Simulation summary

## •N≡Si2Ga dangling bond with an added F, near the interface of Si3N4 on polar-face Al0.25Ga0.75N, 1.4 Å into amorphous Si3N4 from interface 1 (metal-polar Al0.25Ga0.75N(0001)/Si3N4)
HSE06 results
remark: one site in one model; the site was built around H, so may be tight; a lower structure may be missing; the passivant doesn't stay bonded at the defect; the defect moves or rebonds away from this site; not checked against measurements
binding energy of F relative to a free F atom (positive if bound), charge state -1 before and after binding: 1.78 eV
binding energy with respect to free atomic fluorine for a mid-gap Fermi level in Al0.25Ga0.75N (positive means favourable): 1.78 eV
E_bind(F) (isolated-atom reference, exothermic positive, E_F = E_CBM of Al0.25Ga0.75N): 2.80 eV

## S vacancy with added F near the interface of amorphous HfO2 on monolayer WS2, 1.5 Å from interface 1 in monolayer WS2
r²SCAN+rVV10 results
remark: one site in one model; not checked against measurements
binding energy of F relative to a free F atom (positive if bound), charge state 0 before and after binding: 4.27 eV
binding energy of F relative to a free F atom (positive if bound), charge state -1 before and after binding: 4.05 eV
energy to remove the bound F as a free atom, with E_F at the VBM of monolayer WS2: 5.33 eV
passivation energy relative to a free F atom (positive for binding), mid-gap Fermi level of monolayer WS2: 4.48 eV

## an O vacancy with added F near the interface of Si4O5N2 on Si(001), 4.7 Å into the amorphous Si4O5N2 from interface 1
r2SCAN results
remark: one site in one model; its depth differs with its charge; not checked against measurements
binding energy of F relative to a free F atom (positive if bound), charge state 0 before and after binding: 5.95 eV
binding energy relative to an isolated F atom with the Fermi level at Si midgap (positive = bound): 5.95 eV
F detachment energy to a free atom (electron chemical potential at the Si conduction band bottom, positive if bound): 5.95 eV

## dangling bond on nitrogen bridging two silicon atoms, with fluorine introduced, near the interface of a Si2N2O film on (001)-oriented Si, 3.2 Å into the a-Si2N2O from interface 2
HSE06 results
remark: one site in one model; the site was built around H, so may be tight; a lower structure may be missing; not checked against measurements
binding energy of F relative to a free F atom (positive if bound), charge state 0 before and after binding: 2.95 eV
binding energy E_b with respect to a free F atom (E_F at the Si VBM, E_b > 0 if bound): 2.85 eV
binding energy relative to an isolated F atom with the Fermi level at Si midgap (positive = bound): 2.28 eV
F detachment energy to a free atom (electron chemical potential at the Si conduction band bottom, positive if bound): 1.72 eV

## V_O–F complex near the o-Hf0.5Zr0.5O2(100)/a-Al2O3 interface, 0.7 Å into the a-Al2O3 from interface 1
HSE06 results
remark: one site in one model; a lower structure may be missing; not checked against measurements
binding energy (positive if bound) relative to a free F atom (Fermi level at the VBM of orthorhombic Hf0.5Zr0.5O2): 2.39 eV
binding energy (positive if bound) relative to a free F atom (Fermi level at mid-gap of orthorhombic Hf0.5Zr0.5O2): 5.17 eV